Computed values

[PBE0-D3(BJ)//ωB97X-D3(BJ)] removal of one hydrogen atom from an isolated NH2OH molecule to leave H2NO, parent molecule: hydroxylamine (remark: not checked against measurements): bond dissociation energy (BDE) at 0 K = 2.95 eV
[r²SCAN-D4//ωB97X-D3(BJ)] PO2(OH) → PO2 + OH (gas phase) (remark: not checked against measurements): bond dissociation energy (BDE) at 0 K = 4.33 eV
[PBE0-D3(BJ)//ωB97X-D3(BJ)] removal of one bromine atom from an isolated GaBr3(C2H4) molecule to leave GaBr2(C2H4) (remark: not checked against measurements): bond dissociation energy (BDE) at 0 K = 3.39 eV
[PBE0-D3(BJ)//ωB97X-D3(BJ)] gas-phase dissociation SiMe2Br2 → SiMeBr2 + CH3 (remark: not checked against measurements): bond dissociation energy (BDE) at 0 K = 3.75 eV
[CCSD(T)//ωB97X-D3(BJ)] the gas-phase dissociation ScF → Sc + F (remark: not checked against measurements): bond dissociation energy (BDE) at 0 K = 6.27 eV
[ωB97M-V//ωB97X-D3(BJ)] removal of one chlorine atom from an isolated IrOCl3 molecule to leave IrOCl2 (remark: not checked against measurements): bond dissociation energy (BDE) at 0 K = 2.00 eV
[r²SCAN-D4//ωB97X-D3(BJ)] removal of one fluorine atom from an isolated S2F2 molecule to leave SSF, parent molecule: disulfur difluoride (remark: not checked against measurements): bond dissociation energy (BDE) at 0 K = 3.15 eV
[CCSD(T)//ωB97X-D3(BJ)] removal of one bromine atom from an isolated BBr3(CO) molecule to leave BBr2(CO) (remark: not checked against measurements): bond dissociation energy (BDE) at 0 K = 2.79 eV